Calculated properties

Compound  Space group  System  Functional  Formation energy [eV per atom]
BaSb2Te4  R-3m, rhombohedral  -  HSEsol  -0.58
Mn2AlGe2  P21/m  -  DFT (r2SCAN)  -0.09
YInW2N6  Pbca, orthorhombic  -  r2SCAN+rVV10  -0.76
CuMg4V2O10  C2/m  -  hybrid DFT (HSE06)  -2.39
Ca3Ag4Si3  Pmc21, orthorhombic  -  DFT (r2SCAN)  -0.38
BeSiP2  I-42d, tetragonal  -  DFT (r2SCAN)  -0.45
CuAl3O5  P63/mmc, hexagonal  -  DFT (r2SCAN)  -2.58
Ag2Zn  P-3m1  no spin  DFT (r2SCAN)  -0.01
LiTi2Co2Rh4InSn2  I4/mmm, tetragonal  -  DFT-PBEsol  -0.54
Ni3TiO5  P21/m, monoclinic  -  r2SCAN+U  -1.85
Pd3B7O13Br  R3  -  DFT (r2SCAN)  -1.97
FeF4  P21/c, monoclinic  -  r2SCAN+U  -2.08
1T-VSe2  -  -  r2SCAN+rVV10  -0.84
KNaTiF6  P63mc, hexagonal  -  DFT (r2SCAN)  -3.44
Si6B7P7H36  P2, monoclinic  -  DFT (r2SCAN)  -0.10
Sr4TaP  P4/nmm, tetragonal  -  DFT (r2SCAN)  -0.38